Simulation summary

Y–Gd co-doped polar o-phase HfO$_{2}$ (Pca2_1) with Y on 6.25% and Gd on 6.25% of cation sites, compensated by vacancies on 3.12% of O sites (zero pressure, one Hf$_{28}$Y$_{2}$Gd$_{2}$O$_{62}$ SQS) was studied in DFT (LDA) (remark: not checked against measurements), where its lattice parameter a equals 5.195 Å, its lattice parameter b equals 5.019 Å and its cell parameter c equals 5.066 Å.
Within PBEsol + Kubo-Greenwood, amorphous Al5W (melt-quenched, atoms at rest) (remark: the same calculation in r2SCAN missed its lab check on glasses; a learned potential made the glass) is found to have a residual resistivity of 144 μΩ cm.